Calculated properties

Compound; System; Theory; Remark; Migration barrier in the easiest direction minus the bulk's [eV]; Migration barrier in the easiest direction minus the bulk's, plus the segregation energy [eV]
F_i migration along the (131) twin boundary of C54-phase TiSi2; with a the shortest axis and c the longest; RPBE; "not checked against measurements; some host atoms leave their sites in the lowest form"; 0.67; -0.30
diffusion of the interstitial H along the Σ7 (321)[-111] symmetric tilt grain boundary in diamond-cubic Si; charge 0; DFT-PBEsol; "not checked against measurements; a filled level lies in the conduction band, so the defect's own charge may not be the cell's"; 0.39; -0.34